{"compound": "Mg2Ta2O7", "space_group": "C2/m", "method": "r²SCAN", "electron effective mass [m_0]": 1.86}
{"compound": "Tl2ZrBr6", "space_group": "R-3, No. 148", "method": "DFT-LDA", "electron effective mass [m_0]": 1.44}
{"compound": "SrSnF6", "space_group": "P312", "method": "WC", "electron effective mass [m_0]": 0.83}
{"compound": "AgGaSiSe4", "space_group": "I-4, No. 82", "method": "r2SCAN+SOC", "electron effective mass [m_0]": 0.22}
{"compound": "Au4H4SeS3", "space_group": "Cm, No. 8", "method": "rVV10", "electron effective mass [m_0]": 0.36}
{"compound": "LaYCN2O2", "space_group": "P3m1, No. 156", "method": "DFT-LDA", "electron effective mass [m_0]": 0.89}
{"compound": "HgTlAs3O6", "space_group": "R3, No. 146", "method": "r2SCAN+rVV10", "electron effective mass [m_0]": 0.91}
{"compound": "Ge4S7O", "space_group": "Cm, No. 8", "method": "rVV10", "electron effective mass [m_0]": 0.41}
{"compound": "KLiZnO2", "space_group": "P3m1, No. 156", "method": "r²SCAN", "electron effective mass [m_0]": 0.34}
{"compound": "ZnSiPSb", "space_group": "I212121", "method": "DFT-LDA", "electron effective mass [m_0]": 0.16}
{"compound": "Cd4HgS4Se", "space_group": "R3m", "method": "WC", "electron effective mass [m_0]": 0.07}
{"compound": "BaCaZnTe3", "space_group": "Cmcm, No. 63", "method": "vdW-DF-cx", "electron effective mass [m_0]": 0.36}
{"compound": "Ag2CaPbBr6", "space_group": "R3", "method": "DFT-LDA", "electron effective mass [m_0]": 0.83}
{"compound": "LiSrSb", "space_group": "P4/nmm, No. 129", "method": "GGA-PBEsol", "remark": "doubtful", "electron effective mass [m_0]": 0.15}
{"compound": "RbAu3Te2", "space_group": "P-3m1, No. 164", "method": "PBEsol+D3(BJ)", "remark": "doubtful: it relaxed to a cell whose proportions differ from the given one's by over 8%", "electron effective mass [m_0]": 0.20}
{"compound": "GaAsSSe3", "space_group": "P1, No. 1", "method": "optB88-vdW", "electron effective mass [m_0]": 0.60}
{"compound": "ordered BeS0.5Te0.5", "space_group": "I-42d, No. 122", "method": "mBJ", "remark": "doubtful", "electron effective mass [m_0]": 0.38}
{"compound": "HgIn2PbCl4", "space_group": "C2/m, No. 12", "method": "GGA-PBEsol", "electron effective mass [m_0]": 0.36}
{"compound": "Pb2CdSeSTe", "space_group": "Cm, No. 8", "method": "r²SCAN", "electron effective mass [m_0]": 0.23}
{"compound": "BaTiN2", "space_group": "P4/nmm", "method": "DFT-LDA", "remark": "doubtful", "electron effective mass [m_0]": 0.23}
{"compound": "barium gallate", "space_group": "C2, No. 5", "method": "GGA-PBEsol", "electron effective mass [m_0]": 0.36}
{"compound": "Li3H3ICl2Br3", "space_group": "Cm, No. 8", "method": "DFT-LDA", "electron effective mass [m_0]": 0.35}
{"compound": "AlB7P8", "space_group": "P3m1, No. 156", "method": "SCAN", "electron effective mass [m_0]": 0.33}
{"compound": "Fr2KScBr2Cl4", "space_group": "I4/mmm, No. 139", "method": "r²SCAN", "remark": "doubtful", "electron effective mass [m_0]": 2.64}